Simulation summary

formula & space group & case & method & remark & result \\
\hline
wurtzite AlN co-doped with Ca (16.7% of cation sites) and Hf (16.7% of cation sites) & - & ε = 0% (biaxial), (0001) film, Al$_{32}$Ca$_8$Hf$_8$N$_{48}$ SQS supercell, collective wurtzite-to-wurtzite inversion via the layered-hexagonal geometry & DFT (r2SCAN) & not checked against measurements & activation barrier for ferroelectric switching 320.4 meV per formula unit; energy difference between the reversed and initial states at fixed dopant positions -14.2 meV per formula unit; c-axis spontaneous polarization, half the polarization change on switching 112.4 μC/cm² \\
ferroelectric orthorhombic HfO$_2$ & - & (Ti$_{Hf}$ + Sc$_{Hf}$) complex, charge 0, spin 1/2, about C1 symmetry, nucleus: Sc with 7 O at 2.05 to 2.38 Å, part of the defect, 2.38 Å from the atom with the most spin & r²SCAN on HSE06 geometries & a lower, rearranged state exists; the electron may be partly the host's own & local spin population from Voronoi analysis -0.006 electrons \\
substitutional Cl at the O site in low-density amorphous InGaZnO$_4$ (ρ = 5.53 g/cm³) & - & O site originally coordinated by two Ga at 1.81 and 1.90 Å and one In at 2.14 Å & HSE06 (relaxed in HSE06) & a learned potential made the glass; not checked against measurements; one site in one model & energy of reaction of ½Cl$_2$ with the oxygen vacancy of charge 0 to give a filled site of charge +1 (Fermi level at the bottom of the conduction band, negative if energetically favourable) -1.64 eV; energy of reaction of ½Cl$_2$ with the oxygen vacancy of charge +2 to give a filled site of charge +1 (Fermi level at the bottom of the conduction band, negative if energetically favourable) -1.41 eV \\
cleavage of the Si–O bond in Si(OH)$_3$-OH by aqueous HF & - & 6 extra explicit H2O, [etchant] = 1 M, associative pathway & B3LYP-D4/C-PCM & this method missed its lab check & free energy difference at 25 °C between the two points that fix the ωB97M-V barrier (upper minus lower) 55.2 kJ mol⁻¹ \\
hydroxylated (0001) surface of α-quartz SiO$_2$ (geminal silanols, 9.7 OH/nm²) & - & ordered monolayer of the silanetriol C11H27NO3Si (O-H* + R-Si(OH)3 → O-Si(OH)2R* + H2O, R = 11-aminoundecyl), 3.25 molecules per square nanometre, with 2 in the computational cell & BEEF-vdW on rev-vdW-DF2 geometries & not checked against measurements; the silanes aren't cross-linked & reaction energy per molecule relative to the uncoated surface and gas-phase molecules (negative = favorable) -1.04 eV \\
F on O's site in amorphous In-Ga-Zn oxide (In:Ga:Zn = 1:2:1) & - & at an O site originally bonded to Ga at 1.95 Å, Ga at 1.98 Å, Zn at 2.03 Å, In at 2.16 Å & hybrid DFT (HSE06) & a learned potential made the glass; not checked against measurements; one site in one model; one of its charges may have a lower form; the ion has left its site, so it's more like an interstitial near a neutral vacancy & E$_c$ − ε(+/−) -0.82 eV \\
monoclinic Ga$_2$O$_3$ & - & (Ca$_{Ga}$ + Be$_{Ga}$) complex, most stable geometry for each charge state & hybrid DFT (HSE06) & the pair may not be bound; its two charges lie on unlike sites or axes; not checked against measurements & ε(−/2−) − E$_v$ 1.84 eV; pressure derivative of the (-1/-2) level position above the valence-band maximum 8 meV/GPa; ∂(E$_{CBM}$ − ε(-1/-2))/∂P 39 meV/GPa \\
GaN (10$\bar{1}$0) surface, otherwise clean & - & reaction H* + H* → H2(g) (recombinative desorption) at two top atoms that face each other across a trough (Ga-H and N-H), lateral cell area of 1.32 nm² & r²SCAN+rVV10 & - & net charge of the reacting Ga atom from Bader analysis of the transition state 1.59 e; net charge of the reacting N atom from Bader analysis of the transition state -1.55 e \\
an O vacancy with 2 N in place of 2 O beside it near the interface of orthorhombic Hf0.5Zr0.5O2(100) on amorphous SiO2 & - & 0.3 Å into the orthorhombic Hf0.5Zr0.5O2 from interface 1 & hybrid DFT (HSE06) & one site in one model; the defect moves or rebonds away from this site & integrated spin density in charge state +5 1 Bohr magnetons; maximum Hirshfeld spin moment on a single atom (N), charge state +5 0.51 Bohr magnetons \\
RuTi & Pm-3m & Sn migration by the vacancy mechanism, on Ru's site, paired with a vacancy of Ru & PBEsol on r²SCAN geometries & not checked against measurements; a structure wasn't relaxed in its final electronic state & impurity–vacancy binding energy (positive if attractive) 0.09 eV \\
SiBr$_3$CH$_3$(ads) → SiBr$_2$CH$_3$(ads) + Br(ads) on C54-TiSi$_2$(131) (Si/Ti termination, a < b < c) & - & - & r²SCAN+rVV10//rev-vdW-DF2 & not checked against measurements & reaction energy for separately adsorbed reactants and products -2.31 eV \\
Pd at the (10$\bar{1}$1)[1$\bar{2}$10] symmetric tilt grain boundary of hcp Ru & - & one solute per 0.66 nm² of boundary area & DFT (PBEsol) & only its sign in r2SCAN was checked against measurements & Rice-Wang embrittlement energy per solute atom, signed negative for embrittlers and positive for cohesion enhancers, solute not redistributed after cleavage -0.82 eV \\